First-principles data

* RhIr4 [I4/m]: r2SCAN mass density 20.54 g/cm^3, ΔE vs. competing phases 2 meV atom⁻¹, cohesive energy of the solid 6.80 eV atom⁻¹, total DOS at the Fermi energy 0.99 per eV per atom